DFT results

Calculations on the (11-20) surface of PbGeTeO6 (P312) (10.2 Å film) with HISS+SOC yield a calculated lowest direct band-gap energy E_dir of 4.611 eV.
With HSE06, we obtain for BiInSe3(100) (Pnma) (9.8 Å slab) a calculated lowest direct band-gap energy E_dir of 1.561 eV.
With HSE06, we obtain for GeSiC2(100) (Ama2) (7.9 Å slab) a calculated lowest direct band-gap energy E_dir of 0.401 eV.
With rVV10, we obtain for a two-dimensional structure of HfSn2S3Se3 (R3) (2-layer-thick film) a calculated lowest direct band-gap energy E_dir of 0.590 eV.
Calculations on In4AlAs5(100) (I-4) (9.5 Å slab) with N12-SX yield a calculated lowest direct band-gap energy E_dir of 1.574 eV.
Calculations on Ca3W2N6(101) (I4/mmm) (11.4 Å slab) with HISS+SOC yield a calculated lowest direct band-gap energy E_dir of 1.570 eV.
With HSEsol+SOC, we obtain for ZnInAsTe (R3m) a calculated lowest direct band-gap energy E_dir of 0.627 eV.
Calculations on MgZrO3(10-11) (R-3) (8.8 Å slab) with EV93 yield a calculated lowest direct band-gap energy E_dir of 4.175 eV.